Simulation summary

K₂Np₂PuS₆ in C2/m, #12 by r2SCAN+rVV10 => magnetization M 1.1 Bohr magnetons per atom
Yb₃BiRu₄O₁₄ in R-3m, #166 by r2SCAN => magnetization M 0.0 Bohr magnetons per atom
SrCr₅S₈ in Cm, #8 by r2SCAN => magnetization M 0.3 Bohr magnetons per atom
Hf₃Ti₄Sn₂ in C2/m, #12 by r2SCAN => magnetization M 0.0 Bohr magnetons per atom
CsYPuI₆ in P312, #149 by r2SCAN+rVV10 => magnetization M 0.7 Bohr magnetons per atom
Cs₃Ac₂US₆ in C2/m, #12 by r2SCAN+rVV10 => magnetization M 0.0 Bohr magnetons per atom
CuPd2O5 in C2/c by r2SCAN+U => magnetization M 0.1 Bohr magnetons per atom
V₄RuIr₃ in Pmc2₁, #26 by r2SCAN => magnetization M 0.0 Bohr magnetons per atom
Ag₂PbCuBr₆ in P1, #1 by r2SCAN+rVV10 => magnetization M 0.1 Bohr magnetons per atom
Sr2CaNpO6 in P21/c by r2SCAN+U => magnetization M 0.1 Bohr magnetons per atom
Cu2Cl3 in Cc by r2SCAN => magnetization M 0.2 Bohr magnetons per atom
Ba₆Bi₂AsSe in P2₁/c, #14 by r2SCAN+rVV10 => magnetization M 0.1 Bohr magnetons per atom
Co₅Ni₄Rh in P1, #1 by r2SCAN => magnetization M 1.3 Bohr magnetons per atom
MnGaAm₂O₆ in P2₁/c, #14 by r2SCAN+U => magnetization M 0.8 Bohr magnetons per atom
Hf₃Mn₂In in P4/mmm, #123 by r2SCAN => magnetization M 0.0 Bohr magnetons per atom
V₅Cr₅P₆ in Amm2, #38 by r2SCAN => magnetization M 0.6 Bohr magnetons per atom